First-principles data

## Pb3Sn3Se2Te4 [C2/m], -1.5% biaxial strain in the (010) plane
SevenNet-0 (machine-learned potential) results
E(ε) − E(0): 3.186 meV/atom
mean biaxial stress (tension positive): -1.077 GPa

## β1-trinickel silicide, +6.75% shear strain between [110] and [001]
MACE-MPA-0 (machine-learned potential) results
E(ε) − E(0): 20.04 meV/atom
τ_shear: 8.771 GPa

## Ca2PdAu [Fm-3m], -1% biaxial strain in the (110) plane
PET-OMat-S (machine-learned potential) results
E(ε) − E(0): 1.217 meV/atom
mean biaxial stress (tension positive): -0.858 GPa

## In3GaTe2Se2 [R3m], +2.25% shear strain between [1-100] and [11-20]
r²SCAN+rVV10 results
E(ε) − E(0): 1.125 meV/atom
τ_shear: 0.514 GPa

## In [I4/mmm], +1.5% biaxial strain in the (100) plane
r²SCAN+SOC results
remark: doubtful
E(ε) − E(0): 2.930 meV/atom

## clausthalite (lead selenide), -3.6% uniaxial strain along [111]
PET-OMAD-S (machine-learned potential) results
E(ε) − E(0): 3.119 meV/atom
axial stress under uniaxial loading (tensile positive): -0.942 GPa

## 3R-MoS2 [R3m], -2.4% biaxial strain in the (0001) plane, other dimensions held
rev-vdW-DF2 results
E(ε) − E(0): 18.95 meV/atom
mean biaxial stress (tension positive): -7.399 GPa

## Hg3ZnS2Te2 [Pmm2], +2.4% biaxial strain in the (001) plane, other dimensions held
DFT-r2SCAN results
E(ε) − E(0): 10.70 meV/atom
mean biaxial stress (tension positive): 2.356 GPa

## SnSi5 [P3m1], +1.5% biaxial strain in the (0001) plane
MACE-MPA-0 (machine-learned potential) results
E(ε) − E(0): 4.736 meV/atom
mean biaxial stress (tension positive): 2.187 GPa

## 15R-silicon carbide, +0.8% biaxial strain in the (11-20) plane
DFT-r2SCAN results
E(ε) − E(0): 2.354 meV/atom
mean biaxial stress (tension positive): 4.512 GPa

## Cd2Zn2S3Te [R3m], -3% biaxial strain in the (0001) plane
Stillinger-Weber (force field) results
E(ε) − E(0): 24.15 meV/atom
mean biaxial stress (tension positive): -5.472 GPa

## chalcopyrite CuBSe2, -1.5% uniaxial strain along [110]
DFT-PBEsol results
E(ε) − E(0): 1.771 meV/atom
axial stress under uniaxial loading (tensile positive): -2.307 GPa

## Al3NPAs [Imm2], -1% uniaxial strain along [010]
LAK results
E(ε) − E(0): 0.979 meV/atom
axial stress under uniaxial loading (tensile positive): -1.700 GPa

## platinum(II) sulfide [P42/m], -4.5% uniaxial strain along [110]
r²SCAN+rVV10 results
E(ε) − E(0): 17.31 meV/atom
axial stress under uniaxial loading (tensile positive): -7.084 GPa

## graphite (carbon) [P63/mmc], +2.4% shear strain between [11-20] and [0001]
BEEF-vdW results
remark: doubtful: it relaxed to a cell whose proportions differ from the given one's by over 8%
E(ε) − E(0): 0.032 meV/atom
τ_shear: 0.040 GPa

## barium orthovanadate [R-3m], -1.5% biaxial strain in the (0001) plane
TM results
E(ε) − E(0): 3.111 meV/atom
mean biaxial stress (tension positive): -2.016 GPa

## Si4C3Ge [Pmm2], +2% biaxial strain in the (001) plane
DFT-r2SCAN results
remark: doubtful
E(ε) − E(0): 8.873 meV/atom

## LaCuO3 [R-3c], +1.2% uniaxial strain along [11-20]
MACE-MPA-0 (machine-learned potential) results
E(ε) − E(0): 0.779 meV/atom
axial stress under uniaxial loading (tensile positive): 1.759 GPa

## Mg2GaBiO6 [R3], -4.5% biaxial strain in the (10-10) plane
SevenNet-l3i5 (machine-learned potential) results
E(ε) − E(0): 38.51 meV/atom
mean biaxial stress (tension positive): -12.38 GPa

## RbLi2YCl6 [R-3], +3.6% shear strain between [0001] and [1-100]
PET-OMAD-S (machine-learned potential) results
E(ε) − E(0): 0.616 meV/atom
τ_shear: 0.194 GPa

## K2NaLiSSe [Pmm2], +1% biaxial strain in the (100) plane
r²SCAN+D3(BJ) results
E(ε) − E(0): 0.874 meV/atom
mean biaxial stress (tension positive): 0.555 GPa

## monoclinic gallium oxide, +2% biaxial strain in the (001) plane
GFN1-xTB (tight binding) results
E(ε) − E(0): 6.924 meV/atom
mean biaxial stress (tension positive): 4.793 GPa

## ScGaAl2N4 [P3m1], +0.5% uniaxial strain along [0001]
DFT-r2SCAN results
E(ε) − E(0): 0.241 meV/atom
axial stress under uniaxial loading (tensile positive): 1.339 GPa

## Ag2HgGeS2Te2 [C2], -1.5% uniaxial strain along [010]
MACE-MPA-0 (machine-learned potential) results
E(ε) − E(0): 0.339 meV/atom
axial stress under uniaxial loading (tensile positive): -0.253 GPa